Compound	Symmetry	Functional	Result
PtNa₂RbF₈	P2/m	DFT-r2SCAN	distance to the next valence band of its spin 0.00 eV
Ce3FeAlS7	P63	DFT-r2SCAN	distance to the next valence band of its spin 0.01 eV; distance to the valence top of the other spin 0.02 eV
PaAmO4	P4/mmm	DFT-r2SCAN	distance to the next valence band of its spin 0.07 eV
C18H20B2F6MnN12Sb	P-1	r2SCAN+rVV10	distance to the next valence band of its spin 1.17 eV; distance to the valence top of the other spin 1.16 eV
Ag2Cr3TaS8	Pmna	DFT-r2SCAN	distance to the next valence band of its spin 0.04 eV
ZrPu₂Rb₂Te₆	C2/m	r2SCAN+rVV10	distance to the next valence band of its spin 0.17 eV
MnNa₂Ge₂Se₆	I4/mcm	r2SCAN+rVV10	distance to the next valence band of its spin 0.00 eV
TiGd₄O₄Se₄	C2/m	DFT-r2SCAN	distance to the next valence band of its spin 0.01 eV